Calculated properties

According to r2SCAN, Mg$_3$Sb$_2$As$_2$P$_2$ [No. 35] (1 + 1 superlattice) has a mean atomic volume of 26.7 Å3/atom.
At the r2SCAN level, a two-dimensional structure of Bi$_2$SeTe$_2$ shows a calculated energy band gap of 1.37 eV.
According to PBEsol, TiSnO$_4$ [No. 119] (1 + 1 superlattice) has a total (electronic + ionic) dielectric constant of 44.5.
According to LDA, a two-dimensional structure of PbHgTe$_2$ (remark: doubtful: it includes the strain energy of another functional's geometry) has an enthalpy of formation of 0.00 eV/atom.
At the PBE level, LaCeCu2Sn2 [P-6m2] (2 + 2 superlattice) shows a calculated energy band gap of 0.00 eV.
At the LDA+U level, Cu$_2$ScGaO$_4$ [No. 164] (1 + 1 superlattice) shows a mean atomic volume of 11.5 Å3/atom.
At the PBE level, Li$_2$VS$_2$ [No. 42] (remark: doubtful: it includes the strain energy of another functional's geometry) shows an enthalpy of formation of -0.90 eV/atom.
At the HSE06 level, a sheet of InTe shows a calculated energy band gap of 2.23 eV.